amorphous InGaZnO4, O atom (of a hydroxyl; neighbours Ga at 2.09 Å (which has 5 O), In at 2.11 Å (5 O), Zn at 2.23 Å (5 O); H at 0.991 Å; 0.99 Å from the defect) at interstitial H (charge +1; as a hydroxyl; nearest metals In at 2.5 Å, Ga at 2.6 Å, Ga at 2.7 Å, Zn at 2.7 Å and In at 3.0 Å), 1 eV broadening, energy scale calibrated to ZnO's measured peak / LAK with a full core hole on r²SCAN geometries (remark: not checked against measurements; a learned potential made the glass) / cross section at the 1st of 2 maxima in the O K-edge NEXAFS spectrum 1.21 Mb / maximum cross-section σ_max of O K-edge absorption peak 2 of 2 1.20 Mb